Calculated properties

- Ta₃Co₃Ge₂Si (space group P6̄): DFT-PBEsol DOS within ~0.2 eV of EF 0.756 states/eV per atom
- Li3N (space group P6/mmm): revPBE calculated energy gap 1.1 eV; vs measured: band gap 2.2 eV (300 K)
- AgCo₂AsO₄ (space group Pmn2₁): PBE+U a-axis length 6.677 angstrom, unit-cell edge length b 7.058 angstrom, c-axis length 4.897 angstrom
- LaYAl₂O₆ (space group I4̄2m), pressure: 4.5 GPa: MACE-MPA-0 (machine-learned potential) cell volume per atom 11 A^3/atom
- PtPdGeSi (space group P4mm): PET-OMat-S (machine-learned potential) lowest q = 0 optical phonon frequency ν_opt (minus sign if imaginary) 92.59 cm^-1
- CdMnSSe (space group Cm): DFT-PBE hole effective mass (harmonic mean over directions) 0.211 m₀, largest on-site spin moment 4.203 μ_B
- BaSrHfZrO6 (space group Pmmm), +1% uniaxial strain along [001]: DFT-r2SCAN (remark: doubtful) hole effective mass (harmonic mean over directions) 1.299 m₀
- ordered MoSe₁.₂₅S₀.₇₅ (space group Cm), +0.5% [010] uniaxial strain: DFT (LDA) (remark: doubtful) average electron effective mass 0.66 m₀